Simulation summary

With r²SCAN, we obtain for ScRh5Ga4 in P4/mmm, No. 123 a colour parameter L* of 74, an a* (CIELAB colour) of 0.00, a CIE b* of 2 and a metric chroma C*_ab of 2.
Calculations on CsTlSiTe2S in C2/m, No. 12 with r2SCAN+rVV10 yield a calculated energy band gap of 1.97 eV.
With r2SCAN+U+rVV10 shifted to the HSE06 gap, we obtain for FeAlBr6 in Cm, No. 8 a direct absorption edge (α = 1 μm⁻¹) of 2.88 eV, a calculated onset–gap separation (E_onset − E_gap) of 0.08 eV, a direct absorption edge (α = 10 μm⁻¹) of 3.04 eV, a 589 nm absorption coefficient due to k-conserving transitions of 0.00 per μm and a limiting efficiency of a 0.5-micrometre-thick solar cell based on the direct absorption spectrum of 6.2 %.
Calculations on CH4N5Cl in Cc, No. 9 with r2SCAN+rVV10 yield a DOS effective mass m_d* of the conduction band of 10 m_e, an effective density of states at the conduction band edge at 300 K of 8.5e+20 cm⁻³, a spacing of the two lowest CBs of 0.00 eV, an effective mass (holes) of 12 m_e, a hole density-of-states effective mass of 8.0 m_e and an effective density of states for holes at T = 300 K of 5.7e+20 cm⁻³.
With r2SCAN+U, we obtain for LiCo(SO4)(OH) in P2_1/c, No. 14 a band gap pressure coefficient of -15.8 meV/GPa, a calculated ∂E_g/∂(ln V) of 0.86 eV, a calculated dE_g^dir/d ln V of 0.81 eV, a fractional change in magnetic moment per fractional change in volume of 0.03 and a bulk modulus B of 54.6 GPa.
Calculations on Sr2Pd3AsP2 in Immm, No. 71 with r²SCAN yield a worst-axis ρ_0λ of 60.4 ×10⁻¹⁶ Ω m².
Calculations on cubic strontium manganite with r2SCAN+U yield a DOS effective mass m_d* of the conduction band of 3.5 m_e, an effective density of states at the conduction band edge at 300 K of 1.6e+20 cm⁻³, a ΔE to next CB (same spin) of 0.00 eV, an effective mass (holes) of 1.8 m_e, a hole density-of-states effective mass of 5.1 m_e and an effective density of states for holes at T = 300 K of 2.9e+20 cm⁻³.
With HSE06, we obtain for Li2Cu2PuS4 in C2/m, No. 12 a calculated minimum direct band gap of 1.04 eV.